Q: What does r²SCAN+rVV10 give for C6H7ClINO4 (P-1)?
A: The mean Bader charge (C) is 0.01 e, the mean Bader charge (H) is 0.27 e, the mean Bader charge (O) is -1.05 e, the mean Bader charge (N) is -1.16 e, the mean Bader charge (I) is 0.14 e and the mean Bader charge (Cl) is 3.31 e.

Task: estimate the r²SCAN+rVV10 shifted to the HSE06 gap result for CaBa2Sb2 (P21/c, No. 14).
Answer: refractive index at 589 nm (at 47° from c) 3.52, refractive index at 589 nm (along b) 3.58 and refractive index at 589 nm (at 41° from a) 3.59

Task: estimate the r2SCAN result for Zr3GeC (Cmcm, No. 63).
Answer: shear modulus 95.6 GPa, Young's modulus 237 GPa, Poisson ratio 0.24, density 6.79 g/cm³, hydrostatic bulk modulus 152 GPa and universal anisotropy index 0.43

Task: estimate the r2SCAN result for AuAg2Mg3 (P-3m1, No. 164).
Answer: plasma frequency 7.83 eV, rms Fermi velocity 12.6 ×10⁵ m/s, resistivity times mean free path 10.4 ×10⁻¹⁶ Ω m², lowest plasma frequency 7.54 eV, highest plasma frequency 7.96 eV and resistivity times mean free path along best axis 10.0 ×10⁻¹⁶ Ω m²

Task: estimate the r2SCAN result for YAgSi (Pnma).
Answer: wavelength (dip in reflectance) 420 nm and reflectance (dip in reflectance) 43 %

Q: What does r²SCAN+U give for BaPuO2 (R-3m)?
A: The net magnetic moment is 0.0 μB/atom.

Task: estimate the r2SCAN result for SrPdS2 (Cmcm).
Answer: quadrupole coupling size (S) 20.4 MHz and highest NQR line (S) 10.3 MHz

Q: What does r²SCAN+rVV10 give for ZnGd2Sb4 (P-4m2, No. 115)?
A: The formation energy is -0.8 eV/atom.